Calculated properties

SG4 predicts that orthorhombic Ca2AgN in Cmcm has a computed band gap of 0.0 eV.